DFT results

Crystal	Symmetry	System	experiment	Functional	Remark	Result
CaCu2GeSe4	I-42m, No. 121	(100) face, 6.1-Å-thick slab	-	HSE12s	-	CBM depth below vacuum 3.64 eV
CdHg3Se2Te2	R3m, No. 160	(11-20) face, 4.5-Å-thick slab	-	r²SCAN	-	mean NN distance 2.655 Å; extent of the slab's atomic coordinates along the surface normal 3.019 Å; shortest interatomic distance 2.580 Å
La6HfSc2	Immm, No. 71	-	-	HSE06	-	density of states N(E) averaged over approximately EF ± 0.4 eV 1.132 states/eV per atom
ordered GeSe0.5Te0.5	R3m, No. 160	As at the Te position (AsTe), substituted fraction x = 1/7	-	PBEsol	-	energy of substitution 0.61 eV
Nb2MoZn	P4/mmm, No. 123	(110) face, 9.2-Å-thick slab	-	PBEsol	-	work function Φ 4.78 eV
Pt2Al3	P-3m1	Zn substituting for Pt, 1 in 18	-	PBEsol	-	energy of substitution 2.41 eV
Cd3Sn2PbAs3Sb3	Cm, No. 8	-	-	rev-vdW-DF2	doubtful: it includes the strain energy of another functional's geometry	ΔE_mix vs. R3m CdSnAsSb and R3m CdPbAsSb -0.704 meV atom⁻¹
pyrochlore In2Ge2O7	-	Sr at the In position (SrIn), substituted fraction x = 1/8	undoped In2Ge2O7 (C2/m): band gap 4.43 eV	mBEEF	-	calculated widest DOS gap near the Fermi level EF 2.111 eV; calculated highest occupied to lowest unoccupied eigenvalue gap 0.000 eV
Ni5Al3	Cmmm	Pd substituting for Ni (next to 6 Al and 6 Ni), 1 in 20	-	r²SCAN	-	energy of substitution -0.21 eV
AuGaS2	R-3m	(11-20) surface, 5.4 Å film	-	PBEsol	doubtful: the cell's symmetry or starting geometry may have kept it from a lower structure	CBM depth below vacuum 4.64 eV
Sn4GeSSe9	Cm, No. 8	-	-	r2SCAN+D3(BJ)	-	electron effective mass m* 0.43 mₑ
CuBiSF2	Cmcm, No. 63	(110) face, 7.3-Å-thick slab	-	HISS+SOC	-	ionisation energy 7.01 eV